| Formula | Symmetry | Case | Method | Remark | Result |
|---|---|---|---|---|---|
| AlAs | F4̄3m | In_Al substitutional defect at a 30° Shockley partial with As core, Burgers vector 1/6⟨112⟩, line along ⟨110⟩, glide plane (111), core structure: glide set, with its core atoms paired along the line, one defect per 16.1 Å of line | r²SCAN | this method missed its lab check in Si | dislocation binding energy of the defect with charge 0, positive if attractive 0.19 eV |
| SiC | F4̄3m | Si-site V in the core of the 90° Si-core Shockley partial, Burgers vector 1/6⟨112⟩, line along ⟨110⟩, glide plane (111), core structure: glide set, with the double-period reconstruction, one defect per 12.3 Å of line | HSE06 on r²SCAN geometries | the same calculation in r2SCAN missed its lab check in Si | defect–dislocation interaction energy, attraction counted as positive, Fermi energy 0.64 eV above the valence band edge 1.12 eV; defect–dislocation interaction energy, attraction counted as positive, Fermi energy 2.23 eV above the valence band edge 1.08 eV |
| GaAs | F-43m | Ga on As's site at the Ga core of the Lomer edge dislocation, Burgers vector 1/2⟨110⟩, line along ⟨110⟩, glide plane (001), core structure: 5/7 ring, one defect per 16.0 Å of line | r²SCAN | this method missed its lab check in Si; may be much too strong, as the cell's other dislocations add to the shear; the crystal between the cell's cores is strongly sheared | defect–dislocation interaction energy, attraction counted as positive, Fermi energy 0.24 eV above the valence band edge 0.92 eV; defect–dislocation interaction energy, attraction counted as positive, Fermi energy 0.37 eV above the valence band edge 0.79 eV |
| Rh | Fm3̄m | Rh-site Ar impurity at the edge dislocation (b = 1/2⟨110⟩), b = 1/2⟨110⟩, line direction ⟨112⟩, slip plane (111), defect spacing of 9.3 Å along the line | GGA-PBEsol | the same calculation in r2SCAN missed its lab check in other metals | segregation energy to the dislocation, sign chosen so that positive means attraction 1.45 eV |
| Si | Fd3̄m | vanadium interstitial at the extrinsic Frank partial, Burgers vector 1/3⟨111⟩, line along ⟨110⟩, fault plane (111), core structure: 5/7 ring, with every atom fourfold, one defect per 15.4 Å of line | HSE06 on r²SCAN geometries | the same calculation in r2SCAN missed its lab check | dislocation binding energy with the Fermi level at the middle of the band gap, positive if attractive, defect charge +1 in the bulk and 0 at the dislocation core 0.49 eV; dislocation binding energy of the defect with charge +2, positive if attractive 0.29 eV; dislocation binding energy of the defect with charge +1, positive if attractive 0.35 eV; dislocation binding energy of the defect with charge 0, positive if attractive 0.91 eV |
| InP | F-43m | Fe on In's site at the P core of the 30° Shockley partial, Burgers vector 1/6⟨112⟩, line along ⟨110⟩, glide plane (111), core structure: glide set, with its core atoms paired along the line, one defect per 16.7 Å of line | HSE06 on r²SCAN geometries | the same calculation in r2SCAN missed its lab check in Si | dislocation binding energy of the defect with charge 0, positive if attractive 0.17 eV |
| Ta | Im3̄m | F interstitial at the 1/2⟨111⟩ 71° mixed dislocation, b = 1/2⟨111⟩, line direction ⟨111⟩, slip plane (110), defect spacing of 8.5 Å along the line | GGA-PBEsol | the same calculation in r2SCAN missed its lab check | segregation energy to the dislocation, sign chosen so that positive means attraction 0.89 eV |
| Pd | Fm-3m | Sc on Pd's site at the 1/2⟨110⟩ edge dislocation, Burgers vector 1/2⟨110⟩, line along ⟨112⟩, glide plane (111), one defect per 9.5 Å of line | RPBE on PBEsol geometries | the same calculation in r2SCAN missed its lab check in other metals | segregation energy to the dislocation, sign chosen so that positive means attraction 0.15 eV |